AgSn2Bi (Cmcm) was studied in r²SCAN+rVV10, where its theoretical band gap with spin-orbit coupling equals 0.00 eV.